Crystal & Space group & System & Functional & Remark & Result \\
\hline
CsCl-type RuSi & - & uniaxial strain ∥ [111]: -2.4% & DFT-LDA & - & density of states N(E) averaged over approximately E$_{F}$ ± 0.2 eV 0.105 states/eV per atom \\
montroydite (HgO) & Pnma, #62 & +2.25% [100]/[001] shear strain & rVV10 & without LO-TO splitting & maximum zone-center phonon frequency (no LO-TO splitting) 534 cm-1 \\
TaZrN$_{2}$ & P$\bar{6}$2m, #189 & - & PET-OMAD-S (machine-learned potential) & - & VRH shear modulus G 163.6 GPa; polycrystalline Young's modulus (Hill) 409.1 GPa; C11 485.1 GPa; C12 146.2 GPa; C13 144.1 GPa; C33 634.0 GPa \\
Ca$_{6}$Ge$_{2}$O & Fm$\bar{3}$m, #225 & - & r²SCAN & - & E$_{form}$ -1.12 eV/atom \\
Mg2ZrTi & P4mm & - & PET-OMAD-S (machine-learned potential) & - & V/N 20.7 Å^3/atom \\
Pd$_{2}$Ni & I4/mmm, #139 & uniaxial strain ∥ [001]: +2% & EAM (force field) & without LO-TO splitting & maximum zone-center phonon frequency (no LO-TO splitting) 223 cm-1 \\
La4CSeS2 & P2/m & - & MS-PBEl & - & density of states N(E) averaged over approximately E$_{F}$ ± 0.2 eV 0.345 states/eV per atom \\
Ga5AlSb5As & P3m1 & - & r2SCAN+rVV10 & doubtful: the gap is so narrow that the bands may be inverted & conduction-band effective mass 0.10 m_e \\
K$_{2}$Na$_{2}$SSe & P4mm, #99 & - & DFT-LDA & - & computed lowest direct bandgap 2.260 eV \\
NaO$_{3}$ & P2$_{1}$, #4 & - & GGA-PBEsol & - & Θ$_{D}$ (elastic) 214.8 K \\
YScCuAg & F$\bar{4}$3m, #216 & - & vdW-DF3-opt1 & - & density of states N(E) averaged over approximately E$_{F}$ ± 0.2 eV 0.676 states/eV per atom; Fermi velocity averaged over the Fermi surface 4.423 10⁵ m/s \\
Zn$_{3}$CdC$_{4}$N$_{8}$ & R$\bar{3}$m, #166 & - & PET-OMAD-S (machine-learned potential) & - & C44 9.89 GPa; highest Gamma-point phonon wavenumber of the calculated cell 2049 cm-1; excess enthalpy over a mechanical mixture of R$\bar{3}$m CdCN$_{2}$ and R$\bar{3}$m ZnCN$_{2}$ 11.59 meV atom⁻¹; Hill-averaged Poisson ratio 0.383 \\
InAl$_{2}$PAs$_{2}$ & I$\bar{4}$m2, #119 & - & r²SCAN & - & lowest Γ-point phonon frequency excluding acoustic modes (imaginary reported as negative) 70.87 cm-1; average κ$_{L}$ at 300 K 22.40 W/(m·K); basal-plane (⊥ c) lattice thermal conductivity at T = 300 K 26.18 W/(m·K); mean κ$_{lat}$ of the monoisotopic crystal at T = 300 K 22.44 W/(m·K) \\
Ba$_{2}$TlVO$_{6}$ & I4/m, #87 & - & rVV10 & doubtful & orientationally averaged effective hole mass (harmonic average) 2.027 m_e \\
WTi3C4 & Pmm2 & - & HSE & - & density of states N(E) averaged over approximately E$_{F}$ ± 0.2 eV 0.529 states/eV per atom \\
CaCu$_{2}$SiO$_{4}$ & I$\bar{4}$2m, #121 & - & GGA-PBEsol & doubtful: the gap is so narrow that the bands may be inverted & conduction-band effective mass 0.39 m_e \\